Simulation summary

compound & method & remark & Allen–Feldman thermal conductivity κ$_{AF}$ at T = 600 K [W/(m·K)] \\
\hline
amorphous Nb35La34Zr31 oxide & r²SCAN+rVV10 & a learned potential made the glass; this method failed its lab check; its conductivities tend to be low & 0.914 \\
amorphous Ta52Ga26Ti22 oxide & r²SCAN+rVV10 & a learned potential made the glass; this method failed its lab check; its conductivities tend to be low & 0.892 \\